Computed values

TiSi2 (space group Fddd, No. 70), randomly distributed substitutional Ti on Si sites, 11.9 defects per 100 lattice sites, i.e. 18% of the Si sublattice | PBEsol (remark: a cell changed shape, which a film might not allow) | shortest distance from Ti to the nearest Ti: 2.50 Å | shortest distance from Ti to the nearest Si: 2.44 Å | shortest distance from Si to the nearest Si: 2.38 Å
first transition state in the aqueous cleavage of the Si-Si bond of SiH(OSiH3)2-SiH3 (a cluster model of silicon's native oxide) by F⁻, 3 further explicit waters, etchant at 1 mol/L, associative path; at this point: Si-F forms | ωB97M-V/SMD//B3LYP-D4 | Si-Si Wiberg bond order (bond to the leaving group): 0.94 | intrinsic atomic orbital charge on the central Si: 1.21 e | intrinsic atomic orbital charge on the leaving Si: 0.35 e | Si-F Wiberg bond order (forming bond): 0.14
perovskite-structured PrAlO3, R-3c, cell relaxed at zero pressure | PBEsol (remark: not checked against measurements) | lowest zone-center optical phonon (20-atom cell, no LO-TO splitting): 46 cm-1 | highest zone-center optical phonon (20-atom cell, no LO-TO splitting): 756 cm-1
wurtzite-structure Ga0.75Sc0.25N with 16.7% of its cation sites occupied by B, zero pressure, one Ga28Sc12B8N48 SQS | r²SCAN+rVV10 (remark: not checked against measurements) | lattice constant a: 3.176 Å | lattice constant c: 5.037 Å
bare cobalt(0001), HfCl4 adsorbed on a full inhibitor layer of aniline (bound by aniline → C6H6N* + ½ H2; 2.0 per nm²), less one molecule per cell,, in-plane cell area 1.47 nm² | transition-state theory on r²SCAN+rVV10 (remark: not checked against measurements; with estimated vibrations) | Arrhenius activation energy of molecular desorption (250 °C): 2.47 eV | log10 of the prefactor of molecular desorption in s⁻¹ (250 °C): 17.5 | log10 of the rate constant of molecular desorption in s⁻¹ (150 °C): -12.0 | log10 of the rate constant of molecular desorption in s⁻¹ (250 °C): -6.3 | log10 of the rate constant of molecular desorption in s⁻¹ (350 °C): -2.5
aqueous cleavage of the Si-N bond of Si(NH2)2(OH)-NHSiH3 (a cluster model of silicon nitride) by water (helped by acetic acid), associative pathway, 3 additional explicit waters, etchant concentration 1 mol/L | LC-ωPBE-D3(BJ)/SMD//B3LYP-D4 (remark: this method missed its lab check; probably overstates the barrier, as another protonated group would leave first; ωB97M-V's Si-N barriers are far below those from measured etch rates) | Gibbs energy barrier at 25 °C (largest rise from the reactants or any minimum reached first): 38.8 kJ/mol | log10 of the Eyring rate per bond in s⁻¹ (25 °C, 1 mol/L of etchant): 6.0
second transition state in the aqueous cleavage of the Si-O bond of Si(OSiH3)2(CH3)-OSiH3 (a cluster model of a low-k organosilicate) by water (helped by F⁻), 3 further explicit waters, etchant at 1 mol/L, associative path; at this point: Si-O breaks and H transfer | ωB97M-V/SMD//B3LYP-D4 | Si-O Wiberg bond order (bond to the leaving group): 0.17 | intrinsic atomic orbital charge on the central Si: 1.78 e | intrinsic atomic orbital charge on the leaving O: -1.04 e
CdI2-type HfS2, S-site C (C_S) | DD-RSH-CAM (remark: a further charge may be stable) | highest stable charge: 2 e | lowest stable charge: -2 e
α-cristobalite SiO2(101) with 2.4 OSiMe3 and 2.4 OH per nm², band of the antisymmetric C-H stretch of CH3 bonded to Si (24 modes per cell), 1.6 nm² cell | PBEsol (remark: not checked against measurements; one of several forms of this termination; rough, from few k-points) | infrared intensity (per cell, summed over both in-plane directions): 77 km/mol
Si-I, Te substitutional (Te_Si), charge state +1, 1 unpaired electron, free-carrier scattering neglected, defect concentration 1 × 10²⁰ cm⁻³ | HSE06 (partly with r²SCAN force constants) + T-matrix and Boltzmann transport (remark: the same calculation in r2SCAN missed its lab check on dopants that give free carriers; leaves out scattering by the defect's spin or reorientation; from a small supercell, whose images affect the defect strongly) | mean phonon-defect scattering rate from the force-constant change alone (1 THz): 0.19 ns⁻¹ | mean phonon-defect scattering rate from the force-constant change alone (1.5 THz): 1.1 ns⁻¹ | mean phonon-defect scattering rate from the force-constant change alone (2 THz): 4.4 ns⁻¹ | mean phonon-defect scattering rate from the force-constant change alone (3 THz): 91 ns⁻¹ | mean phonon-defect scattering rate from the force-constant change alone (4 THz): 110 ns⁻¹ | mean phonon-defect scattering rate from the force-constant change alone (6 THz): 68 ns⁻¹
otherwise H-covered GaN(0001), reaction NH3(g) + CH3* → NH2* + CH4(g) (exchange with a surface group; the molecule's H atom bonds to the surface group's C atom, and the rest of the molecule stays on the surface) at a surface Ga atom, H on three top atoms in four, a neighbouring Ga bears H, 1.05 nm² cell | transition-state theory on rev-vdW-DF2//r²SCAN+rVV10 (remark: not checked against measurements) | log10 of the rate of crossing the barrier in s⁻¹ (from the gas at 1 Torr, per free site, 700 °C): 3.2 | log10 of the rate of crossing the barrier in s⁻¹ (from the gas at 1 Torr, per free site, 900 °C): 3.1 | log10 of the rate of crossing the barrier in s⁻¹ (from the gas at 1 Torr, per free site, 1100 °C): 3.0 | log10 of the rate constant of crossing the barrier in s⁻¹ (from the adsorbed state, 700 °C): 6.2 | log10 of the rate constant of crossing the barrier in s⁻¹ (from the adsorbed state, 900 °C): 7.4 | log10 of the rate constant of crossing the barrier in s⁻¹ (from the adsorbed state, 1100 °C): 8.2
monoclinic ZrO2 (space group P21/c), Cl on O's site, charge +1, on the O site with 3 Zr at 2.05 to 2.16 Å | r2SCAN (remark: such values missed their lab check) | initial-state O 1s binding-energy shift from the perfect crystal (one atom 3.0 Å from the defect's centre, the 2nd highest in value of 3 sorts there): 0.21 eV | initial-state O 1s binding-energy shift from the perfect crystal (one atom 3.0 Å from the defect's centre, the highest in value of 3 sorts there): 0.32 eV | initial-state O 1s binding-energy shift from the perfect crystal (one atom 3.3 Å from the defect's centre): 0.17 eV | initial-state O 1s binding-energy shift from the perfect crystal (one atom 3.9 Å from the defect's centre): 0.32 eV | initial-state O 1s binding-energy shift from the perfect crystal (one atom 4.0 Å from the defect's centre): 0.31 eV | initial-state O 1s binding-energy shift from the perfect crystal (one atom 4.3 Å from the defect's centre): 0.39 eV
isolated neutral Mo–Ta atom pair, lowest-lying state found, measured from the free-atom dissociation limit | scalar-relativistic CCSD(T) (remark: not checked against measurements; lacks spin-orbit coupling, which matters here) | interaction energy (1.2 Å apart): 73.77 eV | interaction energy (1.3 Å apart): 42.13 eV | interaction energy (1.8 Å apart): -2.176 eV
one H2O molecule on free-standing graphene with a divacancy whose 4 rim atoms are replaced by O | rev-vdW-DF2 on r²SCAN+rVV10 geometries (remark: r2SCAN+rVV10 missed its lab check on the few such cases measured; partly strain, at r2SCAN+rVV10's lattice constant) | energy relative to the free gas (at the transition state for passing through): 4.00 eV | barrier to pass through the sheet from its physisorption well: 4.23 eV
a free-standing (0001) film of 6 cation layers cut from wurtzite (P63mc) AlN, 2×2 cell, with 3 × (Cl⁻ added on the positive face and H⁺ added on the negative face) per 33 Å² cell | r²SCAN+rVV10 (remark: not checked against measurements) | mean cation Bader charge in cation layer 1 (counted from the polarization's positive face): 2.41 e | mean cation Bader charge in cation layer 2 (counted from the polarization's positive face): 2.41 e | mean cation Bader charge in cation layer 3 (counted from the polarization's positive face): 2.41 e | mean cation Bader charge in cation layer 4 (counted from the polarization's positive face): 2.41 e | mean cation Bader charge in cation layer 5 (counted from the polarization's positive face): 2.41 e | mean cation Bader charge in cation layer 6 (counted from the polarization's positive face): 2.41 e
a-InGaO (In:Ga = 3:1), hydroxyl's H at an O vacancy holding two H (charge +2) | r2SCAN (remark: such values missed their lab check, which had only other elements; a learned potential made the glass; some sites include a lasting rearrangement of the glass) | size of the quadrupole coupling C_Q of ²H (mean over 4 sites): 0.241 MHz | size of the quadrupole coupling C_Q of ²H (lowest of 4 sites): 0.202 MHz | size of the quadrupole coupling C_Q of ²H (highest of 4 sites): 0.288 MHz | scatter (1σ) of the size of the quadrupole coupling C_Q of ²H (over 4 sites): 0.039 MHz